When the point defect Pt(Te) in alpha-TeO₂ (space group No. 92) is calculated with DFT-r2SCAN (remark: the spin is unsure; this charge state isn't settled), the μ_Pt in the PAW sphere at defect charge state q = +1 is 0.43 μ_B, the μ_Pt in the PAW sphere at defect charge state q = 0 is 0.82 μ_B and the μ_Pt in the PAW sphere at defect charge state q = -1 is 0.51 μ_B.
When Pt on Nb's site in B-Nb2O5 (space group C2/c) is calculated with DFT-r2SCAN (remark: the spin is unsure), the μ_Pt in the PAW sphere at defect charge state q = 0 is 0.24 μ_B.